First-principles data

According to PBEsol, chalcopyrite lithium indium ditelluride has a G_Hill of 10.33 GPa, an E_VRH of 27.38 GPa, a single-crystal elastic constant C11 of 33.38 GPa, a single-crystal elastic constant C12 of 19.96 GPa, a single-crystal elastic constant C13 of 22.86 GPa and a single-crystal elastic constant C33 of 38.34 GPa.